Computed values

Ag_6 cluster supported on a WS2 monolayer, most favorable adsorption geometry found, cluster unreacted with the surface; r2SCAN+rVV10 (remark: this method missed its lab check); cluster binding energy per atom vs. separated adatoms on the surface (positive = bound): 1.22 eV; formation energy per atom relative to the bulk metal: 1.25 eV; E_b/n relative to isolated gas-phase atoms (positive = bound): 1.92 eV; binding energy relative to separate adsorbed clusters of 4 and 2 atoms (positive if bound): 2.32 eV; binding energy relative to separate adsorbed clusters of 3 and 3 atoms (positive if bound): 2.63 eV
amorphous Ga-Zn oxide (Ga:Zn = 1:1), O atom (bonded to 2 Ga and 1 Zn; 3.29 Å from the defect) at interstitial H (charge -1; as H on metal; nearest metals Zn at 1.7 Å, Zn at 1.9 Å, Zn at 2.3 Å, Zn at 2.8 Å and Zn at 3.0 Å); LAK on r2SCAN geometries (remark: such values missed their lab check; a learned potential made the glass; usually not the lowest form at this charge; includes a lasting rearrangement of the glass); C_Q (e²qQ/h) of ¹⁷O: 3.97 MHz